DFT results

Compound	Space group	Case	Method	Remark	Isotropic ²⁷Al hyperfine coupling a [MHz]	Axial ²⁷Al hyperfine coupling b (A∥ = a + 2b) [MHz]
aluminum nitride (AlN)	-	complex formed by hafnium substituting for aluminum and lithium substituting for aluminum (HfAl–LiAl), charge 0, spin 1/2, about C1 symmetry, nucleus: Al with 4 N at 1.87 to 1.89 Å, 1.89 Å from the atom with the most spin, the lower in isotropic coupling's size of 2 such	HSE06	the isotropic part lacks core polarization	-27.6	1.16
alpha-Al2O3	R-3c	Hf on Al's site next to Y on Al's site, charge 0, spin 1/2, about C3 symmetry, nucleus: Al with 6 O at 1.84 to 2.01 Å, 3.53 Å from the atom with the most spin, mean of 3 alike	DD-PBE0 on HSE06 geometries	the isotropic part lacks core polarization	3.09	0.51